MACE-MPA-0 (machine-learned potential) gives trigonal Sc₂AlN₃ in P3̄m1, trigonal (+2% uniaxial strain along [1-100]) a minimum optical phonon frequency ω_min at the Γ point (imaginary modes negative) of 163.6 1/cm.